{"formula": "Hf4ZrS4Se6", "sg": "Cm", "xc": "LDA", "remark": "doubtful: it includes the strain energy of another functional's geometry", "formation energy per atom [eV/atom]": -1.46}
{"formula": "WAlO₄", "sg": "C2/m, #12", "case": "vanadium-on-tungsten substitution, 1 in 6", "xc": "PBEsol", "substitution energy E_sub [eV]": -0.49}